Calculated properties

According to r2SCAN+rVV10, a surface Co atom (bonded to 9 Co, and to Cl of the adsorbate; 0.1 Å above the adsorbate-free surface's top heavy atom; one of 6 alike) beside the adsorbed product of the step TiCl3* → TiCl2* + Cl* (earlier: TiCl4 dissociates at its bond to Cl) on bare Co(0001) (coverage 1.19 per nm²) (remark: the product may have lower forms) has a min. Co-Co bond distance of 2.39 Å, a max. Co-Co bond distance of 2.54 Å and a Co(surface)-Cl(adsorbate) bond distance of 2.34 Å.